DFT results

Tl2Co3Cl8 (C2/m, No. 12) by HSE => calculated energy gap 3.73 eV